We ran r²SCAN on Zr3Ir2Sn3 [P-62m] and found that its unscreened Drude plasma frequency ħω_p is 3.59 eV, its minimum unscreened plasma energy over polarizations is 3.52 eV, its lowest plasmon frequency is 15.55 eV, its absorptance averaged over the solar spectrum in the opaque limit is 41 %, its T_vis of a 10 nm film is 20 % and its width of the energy range where the principal components of Re ε differ in sign is 0.00 eV.
When Zr2ZnGa3 [Fmmm] is calculated with r²SCAN, the unscreened Drude plasma frequency ħω_p is 4.11 eV, the minimum unscreened plasma energy over polarizations is 2.70 eV, the lowest plasmon frequency is 16.00 eV, the absorptance averaged over the solar spectrum in the opaque limit is 47 %, the T_vis of a 10 nm film is 25 % and the width of the energy range where the principal components of Re ε differ in sign is 0.00 eV.
We ran r²SCAN on YSc2Pd4In [R-3m] and found that its unscreened Drude plasma frequency ħω_p is 4.20 eV, its minimum unscreened plasma energy over polarizations is 4.05 eV, its lowest plasmon frequency is 11.62 eV, its plasmonic quality factor −ε1/ε2 at 633 nm is 0.48, its absorptance averaged over the solar spectrum in the opaque limit is 40 % and its T_vis of a 10 nm film is 48 %.
We ran r²SCAN on YScIn [I4mm] and found that its unscreened Drude plasma frequency ħω_p is 3.00 eV, its minimum unscreened plasma energy over polarizations is 0.97 eV, its lowest plasmon frequency is 12.63 eV, its absorptance averaged over the solar spectrum in the opaque limit is 46 %, its T_vis of a 10 nm film is 29 % and its width of the energy range where the principal components of Re ε differ in sign is 0.11 eV.